DFT results

## MnFePdNi5 (Amm2), +1.5% biaxial strain in the (001) plane
PET-OMat-S (machine-learned potential) results
energy difference ΔE with respect to the unstrained lattice: 3.419 meV/atom
⟨σ∥⟩ (tension positive): 2.978 GPa

## LaNi2Ge2 (I4/mmm)
PBEsol results
lowest Γ-point phonon frequency excluding acoustic modes (imaginary reported as negative): 20.72 cm⁻¹